Simulation summary

crystal, symmetry, case, method, calculated minimum vertical band gap [eV]
ordered Ga0.75Al0.25P, No. 115, -, GLLB-SC, 2.644
LuLaMgO4, No. 107, under 6 GPa pressure, r²SCAN, 3.424
ordered W0.5Mo0.5Te2, -, "two-dimensional crystal, +1.5% uniaxial strain along the shortest lattice vector", HSE03, 1.320
YCN, No. 12, -, HSEsol, 2.197